Calculations on a gold dopant on a palladium site in MnCo₄Pd [P2/m, no. 10] (site fraction 1/6) with SevenNet-0 (machine-learned potential) yield a ΔE_sub of 0.60 eV. Calculations on Zn substituting for Co in LaCoNi [P-6m2] (1 in 8) with r2SCAN (remark: doubtful) yield a ΔE_sub of -1.77 eV.